{"compound": "C5GeSi4Sn2", "space_group": "P3m1", "system": "+2% biaxial strain parallel to (0001)", "method": "rev-vdW-DF2", "strain along the (0001) plane normal [%]": -0.344}
{"compound": "Mg5O7Zn2", "space_group": "C2/m", "method": "optB86b-vdW", "remark": "doubtful: it includes the strain energy of another functional's geometry", "formation energy per atom [eV atom⁻¹]": -2.6}
{"compound": "CHfN2Nb2", "space_group": "I4/mmm", "method": "SCAN", "remark": "doubtful: it includes the strain energy of another functional's geometry", "formation energy per atom [eV atom⁻¹]": -1.2}
{"compound": "CdHgS2", "space_group": "P-4m2", "method": "r2SCAN", "mean atomic volume [A^3/atom]": 26}